DFT results

[PBE] α-Ga2O3 (0001) surface (R-3c, no. 167), 11.2 Å thick film (remark: doubtful: it includes the strain energy of another functional's geometry): surface formation energy = 1.6 J m⁻²
[LDA] phenacite-type Ge3N4 (0001) surface, 4.7 Å thick film (remark: doubtful: it includes the strain energy of another functional's geometry): surface formation energy = 2.4 J m⁻²